Calculated properties

r2SCAN+rVV10 predicts that Ge4Sb2Te7 (R-3m) has a monolayer thickness between outermost atomic centers of 21.10 angstrom, a relaxation strain of the exfoliated layer of -0.2 %, a basal spacing of the crystal of 24.11 angstrom and a shortest distance between atoms in adjacent layers of 3.90 angstrom.
r2SCAN+rVV10 gives NbIrSe4 (Cm) a monolayer thickness between outermost atomic centers of 3.51 angstrom, a relaxation strain of the exfoliated layer of -0.2 %, a basal spacing of the crystal of 6.22 angstrom and a shortest distance between atoms in adjacent layers of 3.59 angstrom.
r2SCAN+rVV10 gives C3H4KN7O (P21) a monolayer thickness between outermost atomic centers of 7.83 angstrom, a basal spacing of the crystal of 7.57 angstrom and a shortest distance between atoms in adjacent layers of 1.72 angstrom.